Task: estimate the PET-MAD-S 1.6 (machine-learned potential) result for monoclinic ordered In0.125Al0.875As0.875P0.125 (space group No. 8) (external pressure of 4 GPa).
Answer: volume 22.0 Å^3/atom